Computed values

Calculations on the (11-20) hexagonal IrCo₂Ni surface (P-6m2, No. 187) (7.8-Å-thick slab) with r²SCAN yield an electronic density of states near the Fermi level (within about 0.2 eV) of 0.906 states/eV per atom, a spin polarization near EF of -62.81 % and a largest on-site spin moment of 2.192 Bohr magnetons.

Calculations on the (110) tetragonal TaW₅Mo₄ surface (P4/mmm, No. 123) (8.9-Å-thick slab) with r2SCAN+rVV10+SOC yield an electronic density of states near the Fermi level (within about 0.2 eV) of 0.717 states/eV per atom.